We ran r²SCAN+rVV10 on the reaction B-O + H2 → B-H + H-O of one molecule with one B-O bond in Si30B8O72 model of borosilicate glass with four B for every 15 Si (one 1.38-Å bond, selected as giving a low product energy, whose attacked B carries 3 O and whose leaving O carries 2 B set at 130° to the bond, before the molecule is present) (remark: the glass is a bond-switching model) and found that its Bader charge of the attacked B is 2.43 e and its Bader charge of the leaving O is -1.63 e.